Simulation summary

Crystal	Symmetry	Functional	Elastic stiffness constant C11 [GPa]	Elastic stiffness constant C12 [GPa]	Elastic stiffness constant C13 [GPa]	Elastic stiffness constant C22 [GPa]	Elastic stiffness constant C23 [GPa]	Elastic stiffness constant C33 [GPa]
PdS2	C2/m, #12	r²SCAN+rVV10	34.4	29.1	33.1	156	58.4	124